| compound | space group | system | theory | remark | result |
|---|---|---|---|---|---|
| Mn₃Cu₄Ge₂ (manganese copper germanide) | #189 | (101̄0) surface, 17.9 Å film | HSE06 hybrid DFT | - | calculated VBM–CBM gap 0.00 eV |
| intermetallic V₃Mn₂Fe | #123 | point defect Cr(Mn), 1 in 8 | r2SCAN meta-GGA | doubtful: the average over energy may be far from the value at the Fermi level itself, and can even change the other way | electronic DOS in a window of about ±0.4 eV centered on the Fermi energy 0.518 states/eV per atom |
| In₂AlP₃ (indium aluminum phosphide) | #20 | neutral point defect In(Al), 24-atom cell | HSE12s+SOC | - | calculated width of the largest electronic gap close to EF 2.108 eV; calculated ε(lowest unoccupied) − ε(highest occupied) 2.108 eV |
| Mg2Si3O8 | C2/m | (110) surface, 9.4 Å film | optB88-vdW | - | CBM depth below vacuum 3.47 eV |
| TlSnCl₃ (thallium tin chloride) | #161 | point defect Bi(Sn), 1 in 6 | HSE06 hybrid DFT | doubtful | total magnetization of the cell 1 μ_B |
| wurtzite-stannite Cu₂GeHgS₄ | #31 | point defect Ga(Ge), 1 in 4 | r2SCAN+SOC | - | energy of substitution -0.86 eV |
| YFeIrSi₂ (yttrium iron iridium silicide) | #119 | (100) surface, 4.0 Å film | HSE06 hybrid DFT | - | vacuum work function 3.99 eV |
| As₆GaIn₆Sb | #1 | - | r2SCAN meta-GGA | - | calculated ε(lowest unoccupied) − ε(highest occupied) 0.000 eV |
| CoGeLaN | #129 | neutral point defect Oᵢ, 32-atom cell | rev-vdW-DF2 | - | electronic DOS in a window of about ±0.4 eV centered on the Fermi energy 0.411 states/eV per atom |
| scheelite-type MoO₄Sr | - | point defect Rb(Sr), 1 in 4 | AM05 | - | total magnetization of the cell 0.999 μ_B; max. atomic spin moment ms 0.130 μ_B |
| chalcopyrite GeMgP₂ | - | point defect Cd(Ge), 1 in 8 | r2SCAN meta-GGA | - | a 5.724 angstrom; lattice parameter c 10.92 angstrom; mean distance between the dopant and its 4 nearest neighbours 2.548 angstrom; lattice volume change on a per-atom basis 1.746 % |
| CMoN₂Ta₂ | #6 | - | HSE12s | - | electronic DOS in a window of about ±0.4 eV centered on the Fermi energy 0.150 states/eV per atom |